Task: estimate the PET-OMat-S (machine-learned potential) result for a neutral In vacancy (site 1 of 4) in In4AlP4Sb (Cm) (30-atom cell, from the pure elements).
Answer: formation energy 3.7 eV